Calculated properties

crystal  symmetry  case  method  result
(001) BaCaSn surface  Pnma, orthorhombic  9.6 Å thick film  DFT-HSE06  surface energy per unit area 0.56 J/m²
YPtGa<sub>4</sub>  Cmcm, orthorhombic  -  optB88-vdW  D(E) averaged from about 0.4 eV below to about 0.4 eV above E<sub>F</sub> 0.293 states/eV per atom